Computed values

Crystal  Symmetry  System  Theory  Result  lab value
Cd2Hg2SSe3  Amm2  -  MACE-MPA-0 (machine-learned potential)  shear modulus (Hill average) 12.89 GPa; Young's modulus (Hill average) 34.96 GPa; highest zone-centre vibration of the computed cell 231.8 cm⁻¹; energy of mixing from Cd4SSe3 and Hg4SSe3 in the Amm2 structure 3.315 meV/atom; Poisson's ratio (Hill average) 0.356; longitudinal speed of sound in a polycrystal 3.034 km/s  -
Ir2Co3Ag  Pmm2  -  GGA-PBEsol  density of states within about 0.4 eV of the Fermi level 1.230 states/eV per atom; spin polarisation near the Fermi level -35.60 %; largest spin moment on one atom 1.703 μB  -
Rh5Cu  C2/m  -  PET-OMAD-S (machine-learned potential)  formation energy 0.05 eV/atom  -
Pd3Cu3Sn2  Pmm2  Pd_Cu× center (site 1 of 2), 32-atom host supercell  HSE  density of states within about 0.4 eV of the Fermi level 0.274 states/eV per atom  -
Ta5TiFe2  P-4m2  -  HSE  volume 15.7 Å³/atom  -
Sn3Ge3Si  Cm  -  GGA-PBEsol  density of states within about 0.4 eV of the Fermi level 0.081 states/eV per atom; shear modulus (Hill average) 33.36 GPa; Young's modulus (Hill average) 83.48 GPa; Poisson's ratio (Hill average) 0.251; Vickers hardness (empirical estimate) 5.038 GPa  -
LaCoZn  P31m  Ar_i× center, relative to the pure elements, supercell of 27 atoms  GGA-PBEsol  formation energy 3.27 eV  -
V3Cr  P4/mmm  -  SG4  density of states within about 0.2 eV of the Fermi level 1.462 states/eV per atom; mean Fermi velocity 3.570 10⁵ m/s  -
D022 Pd3In  -  Hg_In center, 1 in every 8 substituted  r²SCAN  density of states within about 0.4 eV of the Fermi level 0.517 states/eV per atom  -
Sc2C (discandium carbide)  P-3m1  N_C center, 1 in every 9 substituted  HSE12  density of states within about 0.4 eV of the Fermi level 0.500 states/eV per atom  -
InGa3As4  Pm  Al_Ga center (site 1 of 3), 1 in every 12 substituted  HSE12  calculated widest gap near the Fermi level 1.202 eV; calculated gap between filled and empty levels 1.202 eV  In0.25Ga0.75As (alloy, F-43m): band gap 1.18 eV (film, strained on GaAs, optical measurement)
Hf3SnSe6Te2  -  As substituting for Te (next to 3 Hf) in a sheet, 1 in 6  r2SCAN+rVV10  density of states within about 0.4 eV of the Fermi level 0.177 states/eV per atom  -